## C11b NbSi2, +0.5% biaxial strain in the (001) plane
DFT (LDA) results
cell parameter a: 3.260 Å
c lattice constant: 8.143 Å
mass density: 5.720 g/cc
⟨d_NN⟩: 2.671 Å
shortest Nb nearest-neighbour distance: 2.679 Å
maximum distance from Nb to its first-shell neighbors: 2.707 Å
experiment: unstrained NbSi2 (P6222): density = 5.45 g/cm³ (pycnometric, pycnometry)

## Ge1 O4 Sn1 (Pmn21), +2.25% shear strain between [001] and [100]
HSE06@PBE results
theoretical electronic band gap: 2.4 eV

## Al2 Ga1 In1 O6 (R3)
DFT-PBE results
atomic volume: 10 A^3/atom

## Bi1 Sb3 Te6, nanosheet
HSE06@PBE results
ionization potential: 5.2 eV

## Al1 Ga1 In2 P4 (Cm)
DFT-r2SCAN results
remark: without LO-TO splitting
maximum zone-center phonon frequency (no LO-TO splitting): 428 cm⁻¹

## Mg2 O6 Si1 Ti1 (R3), +0.8% biaxial strain in the (10-10) plane
DFT-r2SCAN results
reciprocal of the direction-averaged inverse hole effective mass: 1.588 m0
strain energy: 1.177 meV atom⁻¹
avg. in-plane stress (+ = tension): 2.851 GPa

## Cd1 Ga4 O8 Zn1 (F-43m)
DFT-PBEsol results
frequency of the lowest Γ-point optical mode (negative values denote imaginary frequencies): 125.8 cm⁻¹
mean high-frequency relative permittivity: 4.389
mean long-wavelength refractive index: 2.095
optical anisotropy Δn (n_e − n_o): 0.000

## Hf1 S1 Se1, nanosheet, -0.8% uniaxial strain along a shortest lattice vector
DFT (LDA) results
cell parameter a: 3.590 Å
b-axis length: 6.264 Å
⟨d_NN⟩: 2.540 Å
thickness excluding van der Waals radii: 3.196 Å
shortest Se nearest-neighbour distance: 2.633 Å
maximum distance from Se to its first-shell neighbors: 2.643 Å